InGaZnO4 (P2/m), vacancy of Ga, with its cations ordered, in its lowest form at each charge by hybrid DFT (HSE06) (remark: not checked against measurements) → lowest principal value of the elastic dipole tensor for q = -3, E<sub>F</sub> = E<sub>VBM</sub> (positive = expansive) -0.5 eV, elastic dipole P<sub>mid</sub> (intermediate eigenvalue, positive for outward expansion of the crystal), charge -3, E<sub>F</sub> = VBM 9.9 eV, maximum eigenvalue of the elastic dipole tensor P<sub>ij</sub> for q = -3 and E<sub>F</sub> = E<sub>VBM</sub> (positive = expansive) 16.4 eV
amorphous SiO<sub>2</sub> with one OH group per six Si atoms (Si<sub>36</sub>O<sub>75</sub>H<sub>6</sub> model), reaction Si-OH + NH3 → Si-NH2 + H2O of one molecule with one Si-OH bond, at one 1.61 Å bond picked as typical, with the attacked Si bonded to 4 O, and the leaving O to 1 H and 1 Si at an angle of 119° to the bond by PBE0-D3(BJ) on r²SCAN+rVV10 geometries (remark: barely checked against measurements; the glass is a bond-switching model; probably about 0.2 eV too low, to judge by coupled cluster on molecules) → transition state energy E<sub>TS</sub> (referenced to the free gas and pristine glass) 1.28 eV, E<sub>a</sub> (from the molecule's lowest state next to the bond) 1.69 eV
(3 NH<sub>2</sub> + 1 NH<sub>3</sub>) per 4 top Al atoms on AlN(0001), reaction N-H* + HfCp(OMe)3 → N-Hf(C5H5)(OMe)2* + MeOH (HfCp(OMe)3 = (cyclopentadienyl)trimethoxohafnium), 1.00 nm² cell by ωB97M-V//r²SCAN+rVV10 (remark: r2SCAN+rVV10 missed its lab check on barriers; a lower path may exist; the polar slab has an unscreened field) → activation energy E<sub>a</sub> referenced to the adsorbed state 1.29 eV, energy of the transition state with respect to the separated reactants 0.41 eV
aqueous conversion of [Mn(C2O4)(H2O)4] (octahedral, sextet, ligand bound by 2 carboxyl O) to [Mn(C2O4)(H2O)5] (pentagonal bipyramidal, sextet, ligand bound by 2 carboxyl O), balanced by liquid water; ligand, in any protonation state: oxalate by LC-ωPBE-D3(BJ)/SMD//B3LYP-D4 with no outer waters (remark: not checked against measurements) → standard Gibbs free energy change at 25 °C 25.6 kJ/mol